When *IrF6 → *IrF5 + *F on C2H5*-precovered Ir(111), 4.8 C2H5* nm⁻² (supercell area of 1.03 nm²) is calculated with rev-vdW-DF2, the Ir-F separation at the saddle point for the dissociating bond is 2.58 Å, the transition-state imaginary-mode wavenumber with immobile slab atoms, sign dropped is 112 cm^-1, the total net Bader charge of the adsorbed species in the TS geometry is -1.69 e and the zero-point energy contribution to the forward activation barrier is -0.01 eV.